Simulation summary

compound	space group	case	method	remark	local magnetic moment on Mn [μB]
Mo (molybdenum)	Im-3m	solute element Mn at the (110)-oriented free surface, Mn incorporated in the step-edge row by replacing one Mo, Mn–Mn spacing 8.1 Å along the step, steps running along [1-11] between 11.5 Å terraces on non-reconstructed vicinal (5 4 -1)	r²SCAN+rVV10 on rescaled PBEsol geometries	relaxed with another moment than this method's	3.6